Calculated properties

formula, system, functional, remark, result
fluorinated wurtzite ZnO(0001) (5.6 bridging F nm⁻²), "etch step *ZnF2 + *O + HF(g) + HF(g) → *ZnF2-F + *O-H + HF(g), where F is shared with Zn and Zn (HF splitting its H-F bond over ZnF2 and O, with a second HF as the proton's relay), 1.08 nm² cell", RPBE//r²SCAN+rVV10, not checked against measurements; a barrierless path may exist; a higher saddle may lie on the way; other bonds change too; the polar slab has an unscreened field; the saddle covers only a later part of the step, "max(E_later − E_earlier) over all pairs of states on the reaction pathway, desorption included 0.78 eV"
migration of the F atom deeper into tetragonal MoSi2 at its Si-terminated (112) surface, "the most weakly bound atom of an adsorbed layer of 4.8 F atoms/nm² (4 per cell), with the others left on the surface, from its most stable site on the surface to that up to 2.15 Å deep", rev-vdW-DF2, not checked against measurements; the highest saddle may be that of a move along the surface; the saddle leads to a state with a displaced host atom, overall energy barrier without zero-point correction 4.75 eV; zero-point energy correction to the barrier -0.02 eV
H diffusion toward the bulk at the Ru(10-11) surface, "the most weakly bound atom of an adsorbed layer of 15.1 H atoms/nm² (10 per cell), with the others left on the surface, from its most stable site on the surface to that up to 2.15 Å deep", BEEF-vdW on rescaled rev-vdW-DF2 geometries, not checked against measurements; the saddle leads to a state with another adatom moved, overall energy barrier without zero-point correction 1.21 eV
"hydroxylated bixbyite Y2O3(111), with 3.1 bridging OH per nm²", "reaction O-H* + SiH3(NiPr2) → O-SiH3* + HNiPr2 (first ligand exchange), 1.94 nm² cell", HSE06-D3(BJ)//r²SCAN+rVV10, "r2SCAN+rVV10 missed its lab check on barriers; a higher saddle may lie on the way; the path ends above the lowest product, and the step's own rise may be far lower", "max(Ej − Ei) over all states i and later states j of the reaction path, including the desorbed state 1.29 eV"
amorphous-phase HfOF2, "ligand transfer F* + BCl3 → Cl* + BFCl2, which hands Cl to a top Hf atom (originally bonded to 6 F), 1.39 nm² cell", r²SCAN+rVV10, this method missed its lab check on barriers; a lower path may exist; a more strongly bound state lies off this path; one site of one small amorphous model; the barrier may be largely the molecule's release from another site, largest cumulative energy rise from any state to a later one on the reaction and desorption pathway 0.54 eV
inward diffusion of H at the Ni-terminated δ-Ni2Si(100) surface, "axes b < a < c, the most weakly bound atom of an adsorbed layer of 9.6 H atoms/nm² (5 per cell), with the others left on the surface, from its most stable site on the surface to that up to 2.15 Å deep", BEEF-vdW on rescaled rev-vdW-DF2 geometries, "not checked against measurements; metastable, as a structure with two adatoms bonded lies lower", overall energy barrier without zero-point correction 1.18 eV
H-terminated Ge(111) (one H per surface Ge atom), "etch step (*Ge)GeF3 + HF(g) + H2O(g) → *GeH + GeF4(g) + H2O(g) (HF breaking the last Ge-Ge back bond, with H2O as the proton's relay; once the site has reacted with 2 HF), 1.25 nm² cell", RPBE//r²SCAN+rVV10, r2SCAN+rVV10 missed its lab check on barriers; a barrierless path may exist; a better way to the gas may need less; a lower path may exist; other bonds change too; the product probably lies well above its usual form, "max(E_later − E_earlier) over all pairs of states on the reaction pathway, desorption included 2.32 eV"
α-AlF3(11-20) surface, "ligand transfer F* + AlCl(CH3)2 → CH3* + AlFCl(CH3), which hands CH3 to a top Al atom (originally bonded to 5 F), 1.39 nm² cell", rev-vdW-DF2//r²SCAN+rVV10, r2SCAN+rVV10 missed its lab check on barriers; a higher saddle may lie on the way; a lower path may exist; a more strongly bound state lies off this path, largest cumulative energy rise from any state to a later one on the reaction and desorption pathway 2.02 eV
ZnF2(110) with one added ZnF2 unit, "ligand transfer F* + SiCl4 → Cl* + SiFCl3, which hands Cl to the added Zn atom (originally bonded to 5 F), 1.65 nm² cell", ωB97M-V//r²SCAN+rVV10, r2SCAN+rVV10 missed its lab check on barriers; a barrierless path may exist; the product has a lower form, largest cumulative energy rise from any state to a later one on the reaction and desorption pathway 0.80 eV
"hydroxylated monoclinic-phase HfO2 (001), bridging OH site density 7.6 per nm²", "reaction O-H* + Ta(NtBu)(NEt2)3 → O-Ta(NtBu)(NEt2)2* + HNEt2 (first ligand exchange), 1.06 nm² cell", RPBE//r²SCAN+rVV10, "r2SCAN+rVV10 missed its lab check on barriers; a lower path may exist; the path ends above the lowest product, and the step's own rise may be far lower", "max(Ej − Ei) over all states i and later states j of the reaction path, including the desorbed state 2.40 eV"
hydroxylated monoclinic ZrO2 (-111) with a bridging OH density of 4.5 nm⁻², "reaction O-H* + Ta(NMe2)5 → O-Ta(NMe2)4* + HNMe2 (first ligand exchange), 1.33 nm² cell", HSE06-D3(BJ)//r²SCAN+rVV10, "r2SCAN+rVV10 missed its lab check on barriers; the path ends above the lowest product, and the step's own rise may be far lower", "overall barrier Eb (biggest climb from any state to a downstream state, up to and including desorption) 0.77 eV"
inward migration of hydrogen at the stepped (211) surface of rhodium, "1.4 H atoms/nm², from its most stable site on the surface to that up to 2.15 Å deep", r²SCAN+rVV10 on rescaled rev-vdW-DF2 geometries, the same calculation in rev-vdW-DF2 missed its lab check; the slab may have a lower magnetic state, overall energy barrier without zero-point correction 0.92 eV